Crystal & Space group & Case & Functional & Result \\
\hline
NbRu3Co2Al4 & P4mm & neutral ruthenium vacancy defect (next to 8 Al, 2 Co and 4 Ru), 40-atom simulation cell & r2SCAN+rVV10 & density of states within about 0.4 eV of the Fermi level 0.515 states/eV per atom \\
Zr3TiIn3Se8 & R-3m & neutral Ne interstitial, 30-atom cell & r2SCAN+D3(BJ) & density of states within about 0.4 eV of the Fermi level 0.534 states/eV per atom \\
ordered Hf0.875Ti0.125C & C2/m & - & hybrid DFT (HSE06) & density of states within about 0.4 eV of the Fermi level 0.099 states/eV per atom \\
Mg2ZrRh & F-43m & neutral rhodium vacancy defect, 32-atom simulation cell & HSEsol & density of states within about 0.4 eV of the Fermi level 0.620 states/eV per atom \\
ordered In0.5Al0.5P0.5Sb0.5 & P3m1 & neutral aluminum self-interstitial, 36-atom simulation cell & vdW-DF3-opt1 & density of states within about 0.4 eV of the Fermi level 0.224 states/eV per atom \\
Co2Pd3Ni2 & R3m & copper-on-cobalt substitution (next to 6 Co and 6 Pd), dopant: Cu, 25% & DFT (r2SCAN) & density of states within about 0.4 eV of the Fermi level 0.980 states/eV per atom; spin polarisation near the Fermi level -63.79 %; net spin moment of the cell 10.06 μB; largest spin moment on one atom 2.108 μB \\
Hf4GaAsN2 & P-6m2 & neutral gallium-on-hafnium antisite (site 1 of 2), 32-atom simulation cell & DFT-PBEsol & density of states within about 0.4 eV of the Fermi level 0.339 states/eV per atom \\
Sc4Sb2AsTe & P2/m & gallium-on-scandium substitution (next to 2 As, 3 Sb and 1 Te), substituted fraction x = 1/16 & DFT-PBEsol & density of states within about 0.4 eV of the Fermi level 0.316 states/eV per atom \\